DFT results

crystal  case  functional  remark  result
gaseous CCl3Br  name: bromotrichloromethane  CCSD(T)//ωB97X-D3(BJ)  -  vertical ionization potential 10.93 eV
gaseous SiEt(NMe2)2  name: bis(dimethylamido)(ethyl)silicon  r2SCAN-D4//ωB97X-D3(BJ)  not checked against measurements  vertical ionization potential 6.21 eV; adiabatic ionization energy (AIE) 5.20 eV; vertical electron affinity 0.04 eV; adiabatic electron affinity E_ea 0.82 eV; anion vertical detachment energy 1.37 eV
gaseous MoO2H  name: hydridodioxomolybdenum  PBE0-D3(BJ)//ωB97X-D3(BJ)  not checked against measurements  vertical ionization potential 9.33 eV; adiabatic ionization potential with rearrangement of the cation 7.92 eV; vertical electron affinity 1.74 eV; adiabatic electron affinity E_ea 2.25 eV; anion vertical detachment energy 2.89 eV
gaseous AlCl(NMe2)  name: chloro(dimethylamido)aluminium  CCSD(T)//ωB97X-D3(BJ)  not checked against measurements  vertical ionization potential 8.08 eV; adiabatic ionization energy (AIE) 7.10 eV; vertical electron affinity 1.30 eV; adiabatic electron affinity E_ea 1.78 eV; anion vertical detachment energy 2.21 eV
gaseous GaH2Br  name: bromodihydridogallium  ωB97M-V//ωB97X-D3(BJ)  -  vertical ionization potential 10.40 eV
gaseous GaMe2(NEt2)  name: (diethylamido)dimethylgallium  ωB97M-V//ωB97X-D3(BJ)  -  vertical ionization potential 7.72 eV
gaseous SiMe3(OEt)  name: ethoxytrimethylsilane  B2GP-PLYP-D3(BJ)//ωB97X-D3(BJ)  not checked against measurements  vertical ionization potential 9.85 eV; adiabatic ionization energy (AIE) 9.10 eV
gaseous AsFBr  name: bromofluoroarsenic  r2SCAN-D4//ωB97X-D3(BJ)  not checked against measurements  vertical ionization potential 8.80 eV; adiabatic ionization energy (AIE) 8.71 eV; vertical electron affinity 1.20 eV
gaseous CHFClBr  name: bromochlorofluoromethane  r2SCAN-D4//ωB97X-D3(BJ)  this method's mean absolute error is over its lab check's limit  vertical ionization potential 10.76 eV
gaseous RhCp(CNMe)  name: (cyclopentadienyl)(methyl isocyanide)rhodium  PBE0-D3(BJ)//ωB97X-D3(BJ)  not checked against measurements; a ground state's spin is unsure  vertical ionization potential 6.11 eV; adiabatic ionization energy (AIE) 5.85 eV; vertical electron affinity 0.45 eV; adiabatic electron affinity E_ea 1.13 eV
gaseous SnH(SiH3)  name: hydrido(silyl)tin  B2GP-PLYP-D3(BJ)//ωB97X-D3(BJ)  not checked against measurements  vertical ionization potential 8.37 eV; adiabatic ionization potential with rearrangement of the cation 7.29 eV; vertical electron affinity 1.42 eV; adiabatic electron affinity E_ea 1.52 eV; anion vertical detachment energy 1.58 eV
gaseous SnCl3(OCH2CF3)  name: trichloro(2,2,2-trifluoroethoxo)tin  PBE0-D3(BJ)//ωB97X-D3(BJ)  not checked against measurements  vertical ionization potential 11.07 eV; adiabatic ionization energy (AIE) 10.26 eV; vertical electron affinity 1.20 eV; adiabatic electron affinity E_ea 2.58 eV; anion vertical detachment energy 3.90 eV
gaseous AlCpH2  name: (cyclopentadienyl)dihydridoaluminium  r2SCAN-D4//ωB97X-D3(BJ)  not checked against measurements  vertical ionization potential 8.20 eV; adiabatic ionization energy (AIE) 8.03 eV
gaseous AsH2Me  name: methylarsine  CCSD(T)//ωB97X-D3(BJ)  -  vertical ionization potential 9.65 eV; adiabatic ionization energy (AIE) 8.99 eV
gaseous LuCl2  name: lutetium dichloride  r2SCAN-D4//ωB97X-D3(BJ)  not checked against measurements  vertical ionization potential 7.15 eV; adiabatic ionization energy (AIE) 6.96 eV; vertical electron affinity 1.38 eV; adiabatic electron affinity E_ea 1.46 eV; anion vertical detachment energy 1.66 eV
gaseous SiF2(NHMe)  name: difluoro(methylamido)silicon  CCSD(T)//ωB97X-D3(BJ)  not checked against measurements  vertical ionization potential 8.47 eV; adiabatic ionization energy (AIE) 7.24 eV; vertical electron affinity 0.89 eV; adiabatic electron affinity E_ea 1.73 eV; anion vertical detachment energy 2.59 eV
gaseous TiCl2Br2  name: dibromodichlorotitanium  PBE0-D3(BJ)//ωB97X-D3(BJ)  -  vertical ionization potential 10.61 eV
gaseous IrCp(CO)(NH3)  name: ammine(carbonyl)(cyclopentadienyl)iridium  B2GP-PLYP-D3(BJ)//ωB97X-D3(BJ)  not checked against measurements  vertical ionization potential 6.29 eV; adiabatic ionization energy (AIE) 6.16 eV; electron affinity (adiabatic, anion in loosely held pieces) 0.40 eV; anion VDE (anion is a weakly bound complex of fragments) 2.19 eV
gaseous GeH3(NHMe)  name: (methylamino)germane  r2SCAN-D4//ωB97X-D3(BJ)  not checked against measurements  vertical ionization potential 8.67 eV; adiabatic ionization energy (AIE) 8.03 eV
gaseous Ga(NEt2)2  name: bis(diethylamido)gallium  B2GP-PLYP-D3(BJ)//ωB97X-D3(BJ)  not checked against measurements  vertical ionization potential 6.54 eV; adiabatic ionization energy (AIE) 5.56 eV; vertical electron affinity 0.88 eV; adiabatic electron affinity E_ea 1.53 eV; anion vertical detachment energy 1.87 eV
gaseous CrO2F  name: fluorodioxochromium  PBE0-D3(BJ)//ωB97X-D3(BJ)  not checked against measurements; the double hybrid and the other functionals disagree  vertical ionization potential 11.50 eV; adiabatic ionization energy (AIE) 11.14 eV; vertical electron affinity 2.76 eV; adiabatic electron affinity E_ea 3.22 eV
gaseous NiS  name: nickel monosulfide  B2GP-PLYP-D3(BJ)//ωB97X-D3(BJ)  not checked against measurements  vertical ionization potential 8.51 eV; adiabatic ionization energy (AIE) 8.50 eV
gaseous SnMe(NMe2)  name: (dimethylamido)(methyl)tin  r2SCAN-D4//ωB97X-D3(BJ)  not checked against measurements  vertical ionization potential 7.78 eV; adiabatic ionization energy (AIE) 7.32 eV; vertical electron affinity 0.32 eV; adiabatic electron affinity E_ea 0.54 eV; anion vertical detachment energy 0.77 eV
gaseous ZrCl(NH2)3  name: triamidochlorozirconium  B2GP-PLYP-D3(BJ)//ωB97X-D3(BJ)  not checked against measurements  vertical ionization potential 9.59 eV; adiabatic ionization energy (AIE) 8.62 eV